DFT results

Compound  Symmetry  Case  Theory  Remark  Average DOS within approximately ±0.4 eV of the Fermi level [states/eV per atom]
TiVAl<sub>2</sub>  I4/mmm  -  r²SCAN+rVV10  -  0.624
Sr3Si5  P31m  Sn substituting for Si (8-fold site), 1 in 15  HSE  -  0.258
La<sub>2</sub>Rh<sub>2</sub>In  P4/mbm  Y-for-La substitution, substitution level 1/12  rev-vdW-DF2  -  0.656
HfIrRhSn  I-4m2  Fe-for-Ir substitution, 12.5% Fe substitution  GGA-PBEsol  doubtful: the average over energy may be far from the value at the Fermi level itself, and can even change the other way  0.387